| Crystal | Case | Functional | Remark | Theoretical direct band gap [eV] |
|---|---|---|---|---|
| β-potassium borohydride | (001) slab, 16.3 Å film | TASK | doubtful | 7.178 |